bare Mo(110), reaction Mo(CO)6 → Mo(CO)5* + CO* at a full inhibitor layer of 2,2,6,6-tetramethyl-3,5-heptanedione (enol) (bound by Hthd → C11H19O2* + ½ H2; 1.3 per nm²), 1.54 nm² cell, gas at 10 Pa by transition-state theory on rev-vdW-DF2//r2SCAN+rVV10 (remark: not checked against measurements; from a constrained structure, not a true saddle; the rate leaves out the wait in a deeper state, so may be far too fast; the top may be a constrained point on the way into the layer; with estimated vibrations) → log10 of the reverse rate constant in s⁻¹ at 250 °C -24.6, log10 of the reaction probability per impingement at T = 250 °C -4.9
amorphous SiO2 with 4.1 OH per nm², reaction O-H* + RuCpEt(CO)2 → O-Ru(C5H5)(CO)2* + C2H6 (RuCpEt(CO)2 = dicarbonyl(cyclopentadienyl)(ethyl)ruthenium) at a full inhibitor layer of bis(dimethylamino)dimethylsilane (bound by SiMe2(NMe2)2 + H* → SiC4H12N* + C2H7N; 2.1 per nm²), less one molecule per cell,, 1.45 nm² cell, gas at 10 Pa by transition-state theory on ωB97M-V//r2SCAN+rVV10 (remark: not checked against measurements; one patch of a glass that a learned potential made; the reference layer relaxed to a lower form; the slab has a lower form; with estimated vibrations) → Arrhenius activation energy of the surface reaction starting from the adsorbed state at 250 °C 1.73 eV, log10 of the forward rate constant from the adsorbed state (s⁻¹) at 250 °C -3.8, log10 of the reverse rate constant in s⁻¹ at 250 °C -5.7, E_a,des of the gaseous product at 250 °C (Arrhenius) 0.14 eV, lg(k_des/s⁻¹) for gaseous product desorption, T = 250 °C 12.6, log10 of the reaction probability per impingement at T = 250 °C -14.8
a-HfO2 (6.7 OH/nm²), reaction Hf(NEtMe)4 → HfC12H32N4(H)* (in which the surface's O-H bond parts, with what it took from the surface in brackets; Hf(NEtMe)4 = tetrakis(ethylmethylamido)hafnium) at a full inhibitor layer of aniline (bound by aniline + OH* → C6H6N* + H2O; 4.2 per nm²), 1.19 nm² cell, gas at 10 Pa by transition-state theory on HSE06-D3(BJ)//r2SCAN+rVV10 (remark: not checked against measurements; a product has no bond to the surface, and might desorb; a surface atom is drawn up, over an unknown barrier; an unconfirmed saddle; crowded by its periodic images; one patch of a glass that a learned potential made; the product can fall back, so it assumes a further step that takes 1 s; with estimated vibrations) → log10 of the net rate per site in s⁻¹ at 150 °C, for this reaction in the absence of competing ones -30.9, log10 of the net rate per site in s⁻¹ at 250 °C, for this reaction in the absence of competing ones -28.5, log10 of the net rate per site in s⁻¹ at 350 °C, for this reaction in the absence of competing ones -26.9
pristine TiN(100), reaction MoO2Cl2 → MoO2Cl* + Cl* at a full inhibitor layer of iodoethane (bound by EtI → C2H5* + I*; 1.7 per nm²), 1.78 nm² cell, gas at 10 Pa by transition-state theory on r2SCAN+rVV10 (remark: not checked against measurements; with estimated vibrations) → Arrhenius activation energy of the surface reaction starting from the adsorbed state at 400 °C 0.49 eV, log10 of the attempt frequency for reaction from the adsorbed state in s⁻¹ at 400 °C 13.2, log10 of the forward rate constant from the adsorbed state (s⁻¹) at 400 °C 9.6, log10 of the reverse rate constant in s⁻¹ at 400 °C 10.1, log10 of forward reaction events per site per second at 400 °C, disregarding the reverse reaction 4.2